First-principles data

monoclinic ordered BiAl0.25Ga0.75O3 (P2)
functional: r²SCAN
CBM effective mass: 0.36 m_0

Ba2Al3GaO8 (P3)
functional: WC
remark: doubtful: it includes the strain energy of another functional's geometry
energy of mixing ΔE_mix (reference states: BaAl2O4 and BaGa2O4, both in space group P6322): 2.573 meV/atom

ordered Hf0.5Zr0.5S0.5Se1.5, ultrathin sheet
functional: vdW-DF-C09
remark: doubtful
electron affinity: 5.3 eV

MoNi4 (I4/m)
functional: OFR2
N(E) within ~0.2 eV of EF: 1.033 states/eV per atom